Simulation summary

r2SCAN meta-GGA predicts that an In atom (bonded to 6 O at 2.06 to 2.41 Å) in a-InGaZnO4 (pristine structure from quench run 3) (remark: such values missed their lab check, which had only other elements; a learned potential made the glass; the sign means little, as η is near 1) has a ¹¹⁵In NMR quadrupolar coupling parameter C_Q of -286 MHz and a η (EFG) of 0.90.